Computed values

crystal & case & method & remark & result \\
\hline
reaction Co(EtCp)2* + H* → Co(EtCp)* + EtCpH* on Co(0001) & EtCpH: 1-ethylcyclopentadiene & optB88-vdW//rev-vdW-DF2 & this method puts whole depositions too far uphill & reaction energy (each species adsorbed separately) -0.73 eV \\
SiH3CH3* dissociation to SiH2CH3* and H* on the Ni/Si-terminated NiSi(111) surface at a preadsorbed PF3 coverage of 2.6 nm⁻² & in-plane cell area 1.16 nm² & rev-vdW-DF2 & not checked against measurements; the layer rearranges into a higher form than its reference, and a lower one may exist & reaction energy (each species adsorbed separately) -1.04 eV \\
reaction MoCp(NO)* → Mo(Cp)* + NO* on Mo(111) & - & optB88-vdW//rev-vdW-DF2 & this method puts whole depositions too far uphill & reaction energy (each species adsorbed separately) -0.70 eV \\
reaction dmap* → CH3N(CH3)CH2C(CH3)O* + H* on Al/Ni-terminated NiAl(110) precovered with 2.4 dmap per nm² & 1.64 nm² cell, dmap: 1-dimethylamino-2-propoxide & rev-vdW-DF2 & not checked against measurements; the layer rearranges into a higher form than its reference, and a lower one may exist; the layer rearranges into a lower form than its reference; the layer has a lower arrangement that the search missed & reaction energy (each species adsorbed separately) 0.41 eV \\
bare α-quartz SiO2(0001), closed by siloxane bridges & reaction AlMe3 → AlMe2* + Me* (dissociative adsorption), 1.44 nm² cell & rev-vdW-DF2//r2SCAN+rVV10 & not checked against measurements; another bond may react more easily; may be largely strain & reaction energy (from the separated reactants to the product) 1.50 eV \\
Si2H6* dissociating into SiH3SiH2* and H* on Ru/Si-terminated RuSi (CsCl type) (110) precovered with 6.2 CO per square nanometre & in-plane cell area 0.97 nm² & r2SCAN+rVV10//rev-vdW-DF2 & not checked against measurements; an adsorbate has partly split; an adsorbed state may be short-lived; it may split as it lands & reaction energy (each species adsorbed separately) -0.81 eV \\
HI* + O* → OH* + I* on the Mo/Si-terminated (110) surface of tetragonal MoSi2 & - & rev-vdW-DF2 & not checked against measurements & reaction energy (each species adsorbed separately) -0.80 eV \\
Si(100)-(2×1), with one Br on each dimer atom & etch step (*Si)2SiBr2 + Br2(g) → (*Si)SiBr3 + *SiBr (Br2 breaking the Si-Si back bond; once the site has reacted with 1 Br2), 1.18 nm² cell & rev-vdW-DF2//r2SCAN+rVV10 & not checked against measurements; a ligand bridges two atoms, which the equation doesn't show; includes the strain of a crowded layer; one ligand starts as a bridge to another atom; other bonds change too & reaction energy (from the separated reactants to the product) -1.02 eV \\
Ge(110)-H surface & reaction GeH3(g) + H* → GeH4(g) (abstraction by a radical) at a surface Ge atom, A = 1.36 nm² per surface cell & HSE06-D3(BJ)//r2SCAN+rVV10 & not checked against measurements & reaction energy (from the separated reactants to the separated products) -0.58 eV; reaction energy (from the separated reactants to the adsorbed products, before desorption) -0.83 eV; desorption energy of the gaseous product 0.25 eV \\
the reaction HCOOH* → HCO* + OH* on Ir(100) & - & RPBE//rev-vdW-DF2 & not checked against measurements & reaction energy (each species adsorbed separately) -0.32 eV \\
otherwise H-passivated diamond(001)-2×1 & reaction PH2* → PH* + H* (decomposition of an adsorbed fragment; the group's H moves to a surface C atom that is bonded to its site) at the two atoms of one dimer (C-PH2 and bare C), A = 1.01 nm² per surface cell & ωB97M-V//r2SCAN+rVV10 with a CCSD(T) cluster correction & not checked against measurements & reaction energy -1.13 eV \\
borophosphosilicate glass with a 3:2:14 molar ratio of boron to phosphorus to silicon (model composition Si28B6P4O75) & reaction Si-O + HBr → Si-Br + H-O of one molecule with one Si-O bond, local geometry of one site selected for a low transition state: Si–O 1.62 Å, Si–O–Si 137°, 4 O nearest neighbours at the attacked Si, 2 Si at the leaving O & r2SCAN on r2SCAN+rVV10 geometries & the same calculation in r2SCAN+rVV10 missed its lab check on reaction energies; the glass is a bond-switching model & reaction energy (from the free gas and the empty glass, negative if favourable) 1.01 eV \\
a-Y2O3 & reaction Y-O + HCl → Y-Cl + H-O of one molecule with one Y-O bond, for cleavage of one 2.32 Å bond selected for a low transition-state energy, where the attacked Y has 6 O neighbors and the departing O has 3 Y neighbors, with angles of 96° and 131° to the bond at that O & r2SCAN+rVV10 & this method missed its lab check on reaction energies; a learned potential made the glass; other bonds change too; the search is unsure in glasses with a metal; the molecule falls apart with no barrier & reaction energy (from the free gas and the empty glass, negative if favourable) -1.37 eV \\
amorphous ZnSnO3 & reaction Sn-O + H2 → Sn-H + H-O of one molecule with one Sn-O bond, at one 2.09 Å bond picked as typical, with the attacked Sn bonded to 6 O, and the leaving O to 2 Sn and 1 Zn at angles of 98° and 108° to the bond & r2SCAN on r2SCAN+rVV10 geometries & the same calculation in r2SCAN+rVV10 missed its lab check on reaction energies; a learned potential made the glass; other bonds change too; the search is unsure in glasses with a metal; reducing the cations instead may be far more favourable & reaction energy (from the free gas and the empty glass, negative if favourable) 1.83 eV \\
reaction NH3* + O* → NH2* + OH* on Al-terminated D023-ZrAl3(110) & - & RPBE//rev-vdW-DF2 & not checked against measurements & reaction energy (each species adsorbed separately) -0.44 eV \\
CH3(ads) → CH2(ads) + H(ads) on Si-terminated PtSi(011), axes b < a < c, at an Si precoverage of 15.8 nm⁻² & in-plane cell area 1.58 nm² & RPBE//rev-vdW-DF2 & not checked against measurements; the surface itself rearranges; the layer rearranges into a lower form than its reference; an adsorbed state may be short-lived; the search may have missed a lower arrangement of the layer & reaction energy (each species adsorbed separately) 0.42 eV \\
hydroxylated monoclinic ZrO2(-111), with 4.5 bridging OH per nm² & reaction O-H* + AlCl3 → O-AlCl2* + HCl (first ligand exchange), in-plane supercell area of 1.33 nm² & rev-vdW-DF2//r2SCAN+rVV10 & not checked against measurements & reaction energy (from the separated reactants to the separated products) -1.91 eV \\
adsorbate-free AlN(10-10) & etch step *AlCl2 + Cl2(g) → *AlCl2-Cl + Cl (on 1 Al and 1 N), where Cl is shared with Al (Cl2 splitting its Cl-Cl bond; once the site has reacted with 2 Cl2), surface area of 0.93 nm² per cell & RPBE//r2SCAN+rVV10 & not checked against measurements; other bonds change too; the product is barely a minimum; the product isn't quite the equation's & reaction energy (from the separated reactants to the product) -2.13 eV \\
methylated silica glass (SiCOH) with equal numbers of methyl groups and Si atoms (simulation cell Si22C22O33H66) & reaction Si-O + H2S → Si-SH + H-O of one molecule with one Si-O bond, minimum over the sampled bonds of this type & r2SCAN+rVV10 & this method missed its lab check on reaction energies; the glass is a bond-switching model & reaction energy (from the free gas and the empty glass, negative if favourable) 0.05 eV \\
bare β-Si3N4(0001) & reaction Ti(NMe2)3* → Ti(NMe2)2* + NMe2* (further dissociation; following Ti(NMe2)4 → Ti(NMe2)3* + NMe2*; the grafted Ti is bonded to three N of the surface), in-plane supercell area of 1.50 nm² & r2SCAN+rVV10 & not checked against measurements; the initial surface has a lower form & reaction energy -1.07 eV \\
the reaction H2O* → OH* + H* on Ru(0001) precovered with 5.9 C2H5 per nm² & 1.02 nm² cell & rev-vdW-DF2 & not checked against measurements & reaction energy (each species adsorbed separately) -0.40 eV \\
reaction AlH(EtCp)* → Al(EtCp)* + H* on Al-terminated Ni2Al3(10-11) & - & r2SCAN+rVV10//rev-vdW-DF2 & this method puts whole depositions too far uphill & reaction energy (each species adsorbed separately) -0.22 eV \\
Ge/Si(001)-2×1 with its top layer made of Ge and nothing else adsorbed & reaction AsH* → As* + H* (decomposition of an adsorbed fragment; the group's H moves to a surface Ge atom that is two bonds from its site) bridging the two atoms of one dimer (Ge and Ge), in-plane supercell area of 2.36 nm² & HSE06-D3(BJ)//r2SCAN+rVV10 & not checked against measurements; the path was followed in a higher electronic state & reaction energy 0.36 eV \\
the reaction Ru(acac)2* → Ru(acac)* + acac* on Al-terminated RuAl(100) precovered with 7.4 Al per nm² & 1.61 nm² cell, acac: acetylacetonate & optB88-vdW//rev-vdW-DF2 & this method puts whole depositions too far uphill; the surface itself rearranges & reaction energy (each species adsorbed separately) -0.98 eV \\